{"formula": "Ga3Al2NP4", "sg": "Cm, No. 8", "xc": "GGA-PBEsol", "cell volume per atom [Å³ per atom]": 18.1}
{"formula": "TaNb2Cd2", "sg": "I4/mmm, No. 139", "xc": "GGA-PBEsol", "cell volume per atom [Å³ per atom]": 18.7}
{"formula": "Mg4ZnSSe4", "sg": "P1, No. 1", "xc": "HSE", "cell volume per atom [Å³ per atom]": 24.8}
{"formula": "AgCu", "sg": "Cmmm, No. 65", "xc": "EAM (force field)", "cell volume per atom [Å³ per atom]": 14.5}
{"formula": "Y2VAsO8", "sg": "I-4m2", "xc": "PET-OMat-S+D3(BJ) (machine-learned potential)", "cell volume per atom [Å³ per atom]": 13.4}
{"formula": "CoCuAl2", "sg": "Cmme", "xc": "GGA-PBEsol", "cell volume per atom [Å³ per atom]": 12.1}
{"formula": "Ni4AgAl5", "sg": "P4/mmm, No. 123", "xc": "r2SCAN+rVV10", "cell volume per atom [Å³ per atom]": 12.5}
{"formula": "Na5RuO4", "sg": "C2/m, No. 12", "xc": "SevenNet-0 (machine-learned potential)", "cell volume per atom [Å³ per atom]": 14.9}
{"formula": "CaRhBi2", "sg": "P4/nmm", "xc": "GGA-PBEsol", "cell volume per atom [Å³ per atom]": 24.6}
{"formula": "Ba3AuAg3", "sg": "C2/m", "xc": "GGA-PBEsol", "cell volume per atom [Å³ per atom]": 31.5}
{"formula": "CuAgHPS4", "sg": "P1", "xc": "r²SCAN", "cell volume per atom [Å³ per atom]": 18.4}
{"formula": "Co6PdPtNi", "sg": "Cm, No. 8", "xc": "PET-OMat-S (machine-learned potential)", "cell volume per atom [Å³ per atom]": 12.0}